DFT results

At the r2SCAN meta-GGA level, Si diffusion along the coincidence interface of Rh(111) with Ti-terminated TiN(111) (matched at 16:13 surface cells, rotated by 13.9°, TiN strained by -0.4% and -0.4%) (remark: this method missed its lab check; an idealized interface) shows a diffusion barrier of the Si_RhV_Rh pair along [-101] of 1.28 eV and a diffusion barrier of the Si_RhV_Rh pair along [1-21] of 1.28 eV.
At the RPBE level, diffusion of Si along the Σ9 (221)[1-10] symmetric tilt grain boundary of fcc Rh (remark: the same calculation in r2SCAN missed its lab check) shows a diffusion barrier of the Si_RhV_Rh pair along [1-10] of 0.62 eV, a diffusion barrier of the Si_RhV_Rh pair along [11-4] of 1.30 eV, a barrier to silicon migration by an interstitial or interstitialcy mechanism along [1-10] of 0.75 eV and a barrier to silicon migration by an interstitial or interstitialcy mechanism along [11-4] of 2.53 eV.